Simulation summary

LiAlSi2O6 (C2/c) | r2SCAN | mean on site force constant (Li): 39 N/m | mean on site force constant (Al): 314 N/m | mean on site force constant (Si): 772 N/m | mean on site force constant (O): 363 N/m
V2O3(OH)2 (C2/m) | r²SCAN+U+rVV10 | mean on site force constant (V): 374 N/m | mean on site force constant (O): 283 N/m | mean on site force constant (H): 195 N/m
Fe3(O2)4(PO4)2 (C2/m) | r²SCAN+U | mean on site force constant (Fe): 205 N/m | mean on site force constant (P): 917 N/m | mean on site force constant (O): 304 N/m
Al(TeO3)F (P21/c) | r2SCAN | mean on site force constant (Al): 317 N/m | mean on site force constant (Te): 473 N/m | mean on site force constant (O): 254 N/m | mean on site force constant (F): 154 N/m
LaGe5 (Immm) | r2SCAN | mean on site force constant (La): 86 N/m | mean on site force constant (Ge): 78 N/m
Ga2P3O9F3 (P63/m) | r2SCAN | mean on site force constant (Ga): 296 N/m | mean on site force constant (P): 1097 N/m | mean on site force constant (O): 391 N/m | mean on site force constant (F): 275 N/m
CaPdVO5 (P-1) | r2SCAN | mean on site force constant (Ca): 93 N/m | mean on site force constant (Pd): 368 N/m | mean on site force constant (V): 750 N/m | mean on site force constant (O): 224 N/m
SrLaMgRuO6 (Pc) | r2SCAN | mean on site force constant (Sr): 118 N/m | mean on site force constant (La): 155 N/m | mean on site force constant (Mg): 175 N/m | mean on site force constant (Ru): 591 N/m | mean on site force constant (O): 184 N/m
Zr5Pb3Si (P63/mcm) | r2SCAN | mean on site force constant (Zr): 136 N/m | mean on site force constant (Pb): 134 N/m | mean on site force constant (Si): 166 N/m
CsGaH4 (Pnma) | r2SCAN | mean on site force constant (Cs): 24 N/m | mean on site force constant (Ga): 277 N/m | mean on site force constant (H): 80 N/m
TcC3O3Cl (I-43m) | r²SCAN+rVV10 | mean on site force constant (Tc): 592 N/m | mean on site force constant (C): 738 N/m | mean on site force constant (O): 590 N/m | mean on site force constant (Cl): 101 N/m
Ag4HfTe4 (I-42m) | r²SCAN+rVV10 | mean on site force constant (Ag): 56 N/m | mean on site force constant (Hf): 191 N/m | mean on site force constant (Te): 119 N/m